B2 ruthenium aluminide, Al vacancy / RPBE (remark: not checked against measurements) / relaxation volume -5.9 Å³ / change in the total moment from the defect 0.0 μB / slope of the formation energy with tensile biaxial strain in the (001) plane 76 meV/% / slope of the formation energy with tensile strain under uniaxial stress along [100] 26 meV/%
body-centered cubic tantalum, substitutional Cd impurity / RPBE (remark: the same calculation in PBEsol missed its lab check) / relaxation volume 2.3 Å³ / slope of the formation energy with tensile biaxial strain in the (110) plane -26 meV/% / slope of the formation energy with tensile strain under uniaxial stress along [100] -6 meV/%
hafnium oxide (Pca2_1, no. 29), pair made of a N substitutional on O and a F substitutional on O, in its lowest form at each charge / r2SCAN (remark: not checked against measurements) / relaxation volume (charge -2, Fermi level at the valence band top) 8.1 Å³ / relaxation volume (charge -2, Fermi level at the conduction band bottom) 4.5 Å³ / slope of the formation energy with tensile biaxial strain in the (001) plane (charge -2, Fermi level at the valence band top) -48 meV/% / slope of the formation energy with tensile strain under uniaxial stress along [100] (charge -2, Fermi level at the valence band top) 14 meV/%
tetragonal molybdenum disilicide, Au substitutional on Mo / RPBE (remark: not checked against measurements) / relaxation volume 7.0 Å³ / slope of the formation energy with tensile biaxial strain in the (001) plane -194 meV/% / slope of the formation energy with tensile strain under uniaxial stress along [100] -73 meV/%
titanium aluminide (P4/mmm, no. 123), C trapped at a vacancy of Al, C next to 4 Ti and 1 Al / r2SCAN (remark: run without spin, though r2SCAN would give the crystal moments; rough, from a coarse k-mesh) / relaxation volume 2.5 Å³
WC-type tantalum nitride, pair made of a Ta vacancy and an In substitutional on Ta, in the lowest form on its migration path / PBEsol (remark: a rival form or path lies close; not checked against measurements) / relaxation volume 0.3 Å³
nickel monoaluminide (Pm-3m, no. 221), Cr substitutional on Ni / r2SCAN / relaxation volume (216-site supercell) 5.7 Å³ / distance from the defect atom to the nearest Al atom 2.56 Å / Bader charge of the Cr defect atom -0.34 e / local magnetic moment of the Cr defect atom along the cell's 2.92 μB
A-type lanthanum oxide, O self-interstitial, in its lowest form at each charge / HSE06 (remark: not checked against measurements) / relaxation volume (charge -2, Fermi level at the valence band top) 10.9 Å³ / relaxation volume (charge -2, Fermi level at the conduction band bottom) 9.2 Å³ / slope of the formation energy with tensile biaxial strain in the (001) plane (charge -2, Fermi level at the valence band top) -179 meV/% / slope of the formation energy with tensile strain under uniaxial stress along [100] (charge -2, Fermi level at the valence band top) -30 meV/%
monoclinic ZrO2 (P21/c), interstitial Sn, in the lowest form on its migration path / PBEsol (remark: not checked against measurements) / relaxation volume (charge +4, Fermi level at the valence band top) 13.5 Å³ / relaxation volume (charge +4, Fermi level at the conduction band bottom) 17.3 Å³
MgO (Fm-3m), Li on Mg's site next to a vacancy of O, in its lowest form at each charge / r2SCAN (remark: not checked against measurements) / relaxation volume (charge 0) 0.9 Å³
wurtzite zinc oxide (P6_3mc, no. 186), pair made of a Zn vacancy and a Cu substitutional on Zn, in its lowest form at each charge / HSE06 (remark: not checked against measurements) / relaxation volume (charge -1, Fermi level at the valence band top) 0.5 Å³ / relaxation volume (charge -1, Fermi level at the conduction band bottom) -2.1 Å³ / slope of the formation energy with tensile biaxial strain in the (001) plane (charge -1, Fermi level at the valence band top) 0 meV/% / slope of the formation energy with tensile strain under uniaxial stress along [100] (charge -1, Fermi level at the valence band top, minimum over orientations) -6 meV/% / slope of the formation energy with tensile strain under uniaxial stress along [100] (charge -1, Fermi level at the valence band top, maximum over orientations) 13 meV/%
alpha-Al2O3 (R-3c), C on Al's site next to interstitial O, in its lowest form at each charge / r2SCAN (remark: not checked against measurements) / relaxation volume (charge -3, Fermi level at the valence band top) 22.9 Å³ / relaxation volume (charge -3, Fermi level at the conduction band bottom) -1.0 Å³ / slope of the formation energy with tensile biaxial strain in the (001) plane (charge -3, Fermi level at the valence band top) -760 meV/% / slope of the formation energy with tensile strain under uniaxial stress along [100] (charge -3, Fermi level at the valence band top, minimum over orientations) -320 meV/% / slope of the formation energy with tensile strain under uniaxial stress along [100] (charge -3, Fermi level at the valence band top, maximum over orientations) -193 meV/%
MnP-type NiSi (Pnma), Fe on Ni's site / RPBE (remark: not checked against measurements) / relaxation volume -0.5 Å³ / slope of the formation energy with tensile biaxial strain in the (001) plane 58 meV/% / slope of the formation energy with tensile strain under uniaxial stress along [100] -6 meV/%
pentatungsten trisilicide (I4/mcm, no. 140), Si self-interstitial, in an open site, not as a dumbbell, lowest such form found / r2SCAN / relaxation volume (128-site supercell) 17.2 Å³ / Bader charge of the interstitial Si atom 0.09 e
cubic yttrium oxide (Ia-3, no. 206), pair made of the H interstitial and an Al substitutional on Y, in its lowest form at each charge / r2SCAN (remark: not checked against measurements) / relaxation volume (charge +2, Fermi level at the valence band top) -5.5 Å³ / relaxation volume (charge +2, Fermi level at the conduction band bottom) 3.2 Å³
HZO (Pc, no. 7), pair made of a Si substitutional on Hf and a F substitutional on O, an ordered alloy, in its lowest form at each charge / DD-r2SCAN (remark: not checked against measurements) / relaxation volume (charge -1, Fermi level at the valence band top) 7.1 Å³ / relaxation volume (charge -1, Fermi level at the conduction band bottom) 4.9 Å³ / slope of the formation energy with tensile biaxial strain in the (001) plane (charge -1, Fermi level at the valence band top) -248 meV/% / slope of the formation energy with tensile strain under uniaxial stress along [100] (charge -1, Fermi level at the valence band top) -76 meV/%